Computed values

* InGaZnO4 quenched into the amorphous state at 270 K ps⁻¹, Zn atom (bonded to 4 O; 2.63 Å from the defect) at an O vacancy holding one H (charge +1; as H on metal; the missing O was bonded to 1 In, 1 Ga and 2 Zn; nearest metals Ga at 1.9 Å, Zn at 2.0 Å, In at 2.1 Å, Zn at 2.6 Å and Ga at 3.5 Å): HSE06 on r2SCAN geometries (remark: such values missed their lab check; a learned potential made the glass) quadrupole coupling C_Q of ⁶⁷Zn 29.5 MHz